Simulation summary

| Crystal | Space group | System | Theory | Remark | Principal ¹⁷O hyperfine value (smallest in size) [MHz] | Principal ¹⁷O hyperfine value (middle in size) [MHz] | Principal ¹⁷O hyperfine value (largest in size) [MHz] | Core-polarization part of the isotropic ¹⁷O hyperfine coupling [MHz] |
|---|---|---|---|---|---|---|---|---|
| ferroelectric orthorhombic HfO2 | - | substitutional Sc impurity at the Hf site complexed with a substitutional N impurity at the O site, charge +1, spin 1/2, on the O site with 3 Hf at a mean 2.10 Å, about C1 symmetry, nucleus: O with 3 Hf at 2.04 to 2.13 Å, 2.56 Å from the atom with the most spin | HSE06 hybrid DFT | the electron may be partly the host's own | -4.29 | -4.64 | -19.9 | 4.06 |
| alpha-Al2O3 | R-3c | substitutional Zr impurity at the Al site complexed with a substitutional La impurity at the Al site, charge 0, spin 1/2, about C3 symmetry, nucleus: O with 4 Al at 1.85 to 1.99 Å, 3.47 Å from the atom with the most spin, mean of 3 alike | HSE06 hybrid DFT | - | -1.05 | -1.11 | -2.31 | 0.13 |